Simulation summary

CdBiO2I (Amm2)
functional: r²SCAN with spin-orbit coupling
r2SCAN Rashba coefficient αR at the CBM: 1.25 eV Å
proportion of conduction band edge spin polarization along one axis, r2SCAN meta-GGA: 54 %
overall single-axis fraction of the CBM spin texture (r2SCAN): 53 %
valley splitting at the valence band maximum (r2SCAN): 0.000 meV

Tl2AlTeI3 (P21)
functional: r²SCAN with spin-orbit coupling
r2SCAN Rashba coefficient αR at the CBM: 0.51 eV Å
proportion of conduction band edge spin polarization along one axis, r2SCAN meta-GGA: 52 %
overall single-axis fraction of the CBM spin texture (r2SCAN): 52 %
valley splitting at the valence band maximum (r2SCAN): 0.000 meV